Computed values

r²SCAN+rVV10 gives RbLiGe2Cl6 in #15 an E above hull of 55 meV per atom, an E_coh per atom of 3.29 eV per atom and a ρ of 2.79 g/cm3.